beta-Ga<sub>2</sub>O<sub>3</sub> (space group #12), calcium-vacancy pair (Ca<sub>Ga</sub>–V<sub>O</sub>), charge +3, spin 1, on the Ga site with 4 O at a mean 1.84 Å and the O site with 3 Ga at a mean 1.91 Å, about C1 symmetry, nucleus: O with 3 Ga at 1.84 to 1.98 Å, 2.55 Å from the atom with the most spin / PBEsol on HSE06 geometries / ¹⁷O isotropic hyperfine coupling constant: -10.6 MHz / ¹⁷O dipolar hyperfine coupling T (A∥ = a<sub>iso</sub> + 2T): -14.8 MHz / ¹⁷O C<sub>Q</sub>: 2.29 MHz / site spin magnetisation (Voronoi-cell integration): 0.185 electrons
cubic Y<sub>2</sub>O<sub>3</sub>, copper replacing yttrium, charge +2, spin 1, on the Y site with 6 O at a mean 2.28 Å, about C1 symmetry, nucleus: O with 1 Cu at 1.89 Å and 3 Y at 2.35 to 2.77 Å, 3.0 Å from the atom with the most spin / PBEsol on HSE06 geometries (remark: a lower, rearranged state exists) / ¹⁷O isotropic hyperfine coupling constant: -2.45 MHz / ¹⁷O dipolar hyperfine coupling T (A∥ = a<sub>iso</sub> + 2T): -6.46 MHz / ¹⁷O C<sub>Q</sub>: -7.25 MHz / site spin magnetisation (Voronoi-cell integration): 0.090 electrons
monoclinic ZrO2 (space group P21/c), Cl on O's site next to interstitial F, charge +1, spin 1/2, on the O site with 3 Zr at a mean 2.09 Å, about C1 symmetry, nucleus: O with 3 Zr at 2.18 to 2.37 Å and 1 Cl at 2.21 Å, with the most spin / r2SCAN on HSE06 geometries (remark: this charge is never the stable one; in a test radical the isotropic part was over 25% off the all-electron value) / ¹⁷O isotropic hyperfine coupling constant: -89.6 MHz / ¹⁷O dipolar hyperfine coupling T (A∥ = a<sub>iso</sub> + 2T): -101 MHz
HfSiO4 (space group I41/amd), P on Si's site next to Ti on Hf's site, charge -3, spin 1, about C1 symmetry, nucleus: O with 1 Si at 1.60 Å, 1 Ti at 2.10 Å and 1 Hf at 2.13 Å, 2.1 Å from the atom with the most spin / PBEsol on HSE06 geometries / ¹⁷O isotropic hyperfine coupling constant: 6.39 MHz / ¹⁷O dipolar hyperfine coupling T (A∥ = a<sub>iso</sub> + 2T): -0.05 MHz / ¹⁷O C<sub>Q</sub>: -2.40 MHz / site spin magnetisation (Voronoi-cell integration): 0.045 electrons
ordered Hf<sub>0.5</sub>Zr<sub>0.5</sub>O<sub>2</sub> (space group #7), chromium replacing hafnium, polar orthorhombic phase, Hf and Zr in alternate (001) planes, charge -1, spin 3/2, about C1 symmetry, nucleus: O with 1 Cr at 2.05 Å, 1 Zr at 2.12 Å and 1 Hf at 2.13 Å, 2.05 Å from the atom with the most spin / hybrid DFT (HSE06) / ¹⁷O isotropic hyperfine coupling constant: 3.22 MHz / ¹⁷O dipolar hyperfine coupling T (A∥ = a<sub>iso</sub> + 2T): 1.33 MHz / site spin magnetisation (Voronoi-cell integration): 0.015 electrons / local s-channel spin population (PAW-sphere projection): -0.001 electrons / p-orbital spin population in the atom's PAW sphere: -0.005 electrons
α-Al2O3 (space group R-3c), interstitial Ru, charge +1, spin 1/2, about Ci symmetry, nucleus: O with 4 Al at 1.86 to 2.06 Å and 1 Ru at 2.23 Å, 2.23 Å from the atom with the most spin, mean of 2 alike / DD-PBE0 on HSE06 geometries / ¹⁷O isotropic hyperfine coupling constant: -100 MHz / ¹⁷O dipolar hyperfine coupling T (A∥ = a<sub>iso</sub> + 2T): -16.4 MHz / site spin magnetisation (Voronoi-cell integration): 0.101 electrons
rutile SnO<sub>2</sub>, nitrogen-zinc pair (N<sub>O</sub>–Zn<sub>Sn</sub>), charge +2, spin 1/2, about C1 symmetry, nucleus: O with 1 N at 1.35 Å and 2 Sn at 2.14 to 2.30 Å, 1.35 Å from the atom with the most spin / r2SCAN on HSE06 geometries (remark: in a test radical the isotropic part was over 25% off the all-electron value) / ¹⁷O isotropic hyperfine coupling constant: -33.1 MHz / ¹⁷O dipolar hyperfine coupling T (A∥ = a<sub>iso</sub> + 2T): -32.2 MHz
wurtzite ZnO, sodium-sodium pair (Na<sub>Zn</sub>–Na<sub>Zn</sub>), charge -1, spin 1/2, about Cs symmetry, nucleus: O with 2 Zn at 1.98 Å and 2 Na at 2.25 to 2.27 Å, with the most spin / hybrid DFT (HSE06) / ¹⁷O isotropic hyperfine coupling constant: -45.5 MHz / ¹⁷O dipolar hyperfine coupling T (A∥ = a<sub>iso</sub> + 2T): -127 MHz / ¹⁷O C<sub>Q</sub>: -14.9 MHz / EFG asymmetry parameter η: 0.32 / site spin magnetisation (Voronoi-cell integration): 0.869 electrons / local s-channel spin population (PAW-sphere projection): 0.012 electrons
rutile (TiO<sub>2</sub>), technetium replacing titanium, charge +1, spin 1, about C2 symmetry, nucleus: O with 2 Ti at 1.94 Å and 1 Tc at 2.04 Å, 2.04 Å from the atom with the most spin / DD-PBE0 on HSE06 geometries / ¹⁷O isotropic hyperfine coupling constant: 1.15 MHz / ¹⁷O dipolar hyperfine coupling T (A∥ = a<sub>iso</sub> + 2T): -1.75 MHz / ¹⁷O C<sub>Q</sub>: -2.58 MHz / site spin magnetisation (Voronoi-cell integration): 0.025 electrons
monoclinic HfO<sub>2</sub>, calcium-tungsten pair (Ca<sub>Hf</sub>–W<sub>Hf</sub>), charge -1, spin 1/2, about C1 symmetry, nucleus: O with 1 W at 1.91 Å, 1 Hf at 2.03 Å and 1 Ca at 2.22 Å, 1.91 Å from the atom with the most spin / r2SCAN on HSE06 geometries (remark: in a test radical the isotropic part was over 25% off the all-electron value) / ¹⁷O isotropic hyperfine coupling constant: -0.24 MHz / ¹⁷O dipolar hyperfine coupling T (A∥ = a<sub>iso</sub> + 2T): -4.03 MHz
2H-AlN, oxygen-scandium pair (O<sub>N</sub>–Sc<sub>Al</sub>), charge 0, spin 1/2, about C1 symmetry, nucleus: O with 3 Al at 1.84 to 1.96 Å and 1 Sc at 2.14 Å, part of the defect, 2.14 Å from the atom with the most spin / DD-PBE0 on HSE06 geometries / ¹⁷O isotropic hyperfine coupling constant: -63.2 MHz / ¹⁷O dipolar hyperfine coupling T (A∥ = a<sub>iso</sub> + 2T): -7.27 MHz / ¹⁷O C<sub>Q</sub>: 2.12 MHz / site spin magnetisation (Voronoi-cell integration): 0.070 electrons
ZnGaInO<sub>4</sub> (space group #10), lithium-fluorine pair (Li<sub>Zn</sub>–F<sub>i</sub>), Ga and Zn ordered in rows, charge +1, spin 3/2, about C1 symmetry, nucleus: O with 2 Ga at 1.85 to 2.10 Å, 3.9 Å from the atom with the most spin / DD-PBE0 on HSE06 geometries / ¹⁷O isotropic hyperfine coupling constant: -15.9 MHz / ¹⁷O dipolar hyperfine coupling T (A∥ = a<sub>iso</sub> + 2T): -32.6 MHz / ¹⁷O C<sub>Q</sub>: -9.43 MHz / site spin magnetisation (Voronoi-cell integration): 0.615 electrons
α-quartz GeO<sub>2</sub>, germanium–oxygen divacancy (V<sub>Ge</sub>–V<sub>O</sub>), charge +1, spin 1/2, about C1 symmetry, nucleus: O with 1 O at 1.45 Å and 1 Ge at 1.81 Å, part of the defect, 2.82 Å from the atom with the most spin / DD-PBE0 on HSE06 geometries / ¹⁷O isotropic hyperfine coupling constant: -6.73 MHz / ¹⁷O dipolar hyperfine coupling T (A∥ = a<sub>iso</sub> + 2T): -2.18 MHz / ¹⁷O C<sub>Q</sub>: -18.5 MHz / site spin magnetisation (Voronoi-cell integration): 0.011 electrons
hexagonal La2O3 (space group P-3m1), Fe on La's site, charge +3, spin 2, about C1 symmetry, nucleus: O with 1 Fe at 1.73 Å and 3 La at 2.65 to 2.79 Å, 1.73 Å from the atom with the most spin / hybrid DFT (HSE06) (remark: this charge is never the stable one; a lower, rearranged state exists) / ¹⁷O isotropic hyperfine coupling constant: -10.4 MHz / ¹⁷O dipolar hyperfine coupling T (A∥ = a<sub>iso</sub> + 2T): -5.17 MHz / site spin magnetisation (Voronoi-cell integration): 0.161 electrons / local s-channel spin population (PAW-sphere projection): 0.005 electrons / p-orbital spin population in the atom's PAW sphere: 0.121 electrons
ZrSiO4 (space group I41/amd), vacancy of O, charge +1, spin 1/2, about Cs symmetry, nucleus: O with 1 Si at 1.61 Å and 2 Zr at 2.23 to 2.24 Å, 1.61 Å from the atom with the most spin / DD-PBE0 on HSE06 geometries (remark: this charge is never the stable one) / ¹⁷O isotropic hyperfine coupling constant: -49.9 MHz / ¹⁷O dipolar hyperfine coupling T (A∥ = a<sub>iso</sub> + 2T): -13.6 MHz / ¹⁷O C<sub>Q</sub>: 3.56 MHz / site spin magnetisation (Voronoi-cell integration): 0.085 electrons
quartz (SiO<sub>2</sub>) (space group #154), aluminum-potassium pair (Al<sub>Si</sub>–K<sub>i</sub>), charge +1, spin 1/2, about C1 symmetry, nucleus: O with 2 Si at 1.61 to 1.62 Å, 2.56 Å from the atom with the most spin / hybrid DFT (HSE06) (remark: HSE06, which gave the structure, may spread the hole too far) / ¹⁷O isotropic hyperfine coupling constant: -11.8 MHz / ¹⁷O dipolar hyperfine coupling T (A∥ = a<sub>iso</sub> + 2T): -9.35 MHz / ¹⁷O C<sub>Q</sub>: -5.06 MHz / EFG asymmetry parameter η: 0.13 / site spin magnetisation (Voronoi-cell integration): 0.051 electrons / local s-channel spin population (PAW-sphere projection): 0.002 electrons
sinoite (Si<sub>2</sub>N<sub>2</sub>O), bismuth replacing silicon, charge -2, spin 1/2, about C1 symmetry, nucleus: O with 1 Si at 1.60 Å and 1 Bi at 2.08 Å, 2.08 Å from the atom with the most spin / r2SCAN on HSE06 geometries (remark: this charge is never the stable one; in a test radical the isotropic part was over 25% off the all-electron value) / ¹⁷O isotropic hyperfine coupling constant: -3.08 MHz / ¹⁷O dipolar hyperfine coupling T (A∥ = a<sub>iso</sub> + 2T): -5.98 MHz